DFT results

crystal & symmetry & method & minimum vertical separation between the two highest valence bands near the VBM [eV] & smallest splitting between the lowest and next conduction bands near the conduction band minimum [eV] \\
\hline
orthorhombic HgSi$_{2}$O$_{4}$ & Imma, orthorhombic & r2SCAN meta-GGA & 2.62 & 0.89 \\